r2SCAN meta-GGA predicts that NbPb$_{2}$LaO$_{6}$ (space group No. 123) has a unit-cell edge length a of 4.345 Å, a lattice parameter c of 8.591 Å, a density ρ of 7.600 g/cm3 and a nearest-neighbor distance averaged over all atoms of 2.251 Å.
AM05 gives NbTiO$_{4}$ (space group No. 119) a density of electronic states g(E) within roughly 0.2 eV on either side of the Fermi level of 0.598 states/eV per atom, a DOS spin polarization near E$_{F}$ of 51.82 % and a maximum local spin moment of 0.373 Bohr magnetons.
DFT (PBE) gives CuIn4GaS8 (space group F-43m) (+1% biaxial strain in the (111) plane) a V/N of 22.2 Å³/atom.
SevenNet-0+D3(BJ) (machine-learned potential) gives In3GaSe3S (space group P3m1) (+2.4% uniaxial strain along [11-20]) an energy difference ΔE with respect to the unstrained lattice of 2.548 meV atom⁻¹ and a uniaxial normal stress (compression negative) of 1.214 GPa.
DFT (PBE) gives AuNiW (space group No. 194) a ΔE$_{f}$ of 0.14 eV per atom.
PET-OMat-S (machine-learned potential) predicts that TaCu$_{3}$Se$_{4}$ (space group No. 215) has a V/N of 23.3 Å³/atom.
DFT (PBE) predicts that Li$_{3}$InO$_{2}$ (space group No. 166) has an electron band mass of 0.64 m₀.
PET-OMat-S (machine-learned potential) gives Cs2AgSbCl6 double perovskite (space group Fm-3m) (-1.5% biaxial strain in the (001) plane) an energy difference ΔE with respect to the unstrained lattice of 1.416 meV atom⁻¹ and a mean in-plane normal stress in the tension-positive convention of -0.524 GPa.
DFT (PBE) gives In3GaN4 (space group Pm) (-1.5% biaxial strain in the (001) plane) a V/N of 14.7 Å³/atom.
DFT (PBE) predicts that SnZrGe$_{2}$O$_{8}$ (space group No. 65) has an electron band mass of 0.26 m₀.
PET-OMat-S (machine-learned potential) gives Pd$_{3}$Co$_{3}$FeMn (space group No. 166) a V/N of 13.2 Å³/atom.
DFT (PBE) predicts that ordered In$_{0.75}$Ga$_{0.25}$Sb (space group No. 8) ((001) biaxial strain, ε = -1%) has a maximum distance from Sb to its first-shell neighbors of 2.894 Å and a strain along the (001) plane normal of 0.881 %.